Calculated properties

crystal  case  method  remark  E_seg at the most stable site, relative to a bulk RuAl interstitial site (negative = bound) [eV]
interstitial B at the Σ9 (221)[1-10] symmetric tilt grain boundary in CsCl-type RuAl  area per solute atom of 0.80 nm²  RPBE  not checked against measurements  -1.57
RuAl(110) / TiN(111) (Ti-terminated) coincidence interface containing interstitial F  1 solute per 1.64 nm², 13:21 surface unit cell match, twist angle 11.3°, TiN strain 1.7% and -1.2%  DFT (PBEsol)  not checked against measurements; an idealized interface, with no sites tried inside the TiN  -3.02